DFT results

AlGaSb₂(110) contacted by Ti₂N was studied in r2SCAN, where its interface energy equals 0.86 J/m².